{"compound": "IrMn3", "space_group": "No. 194", "method": "r2SCAN+rVV10", "V/N [Å3/atom]": 11.3}
{"compound": "Al4P3As", "space_group": "No. 24", "method": "PET-MAD-S 1.6+D3(BJ) (machine-learned potential)", "V/N [Å3/atom]": 20.8}
{"compound": "Pb2Ti2O5S", "space_group": "Amm2", "method": "GGA-PBE", "V/N [Å3/atom]": 16.0}
{"compound": "IrNi3Ge2Si2", "space_group": "Pm", "method": "GGA-PBE", "V/N [Å3/atom]": 13.6}
{"compound": "SnSi2O6", "space_group": "No. 5", "method": "MACE-MPA-0 (machine-learned potential)", "V/N [Å3/atom]": 14.9}
{"compound": "ScInAlGaO6", "space_group": "R3", "method": "MACE-MPA-0 (machine-learned potential)", "V/N [Å3/atom]": 10.9}
{"compound": "AlGaP2", "space_group": "No. 160", "method": "GGA-PBE", "V/N [Å3/atom]": 20.9}
{"compound": "Si7C", "space_group": "No. 215", "method": "r²SCAN", "V/N [Å3/atom]": 17.3}